DFT results

Compound, Symmetry, Functional, V/N [Å^3/atom]
MoTi, Pm-3m, BLYP, 16.4
Mg6S3SeTe2, P3m1, PET-OMAD-S (machine-learned potential), 26.4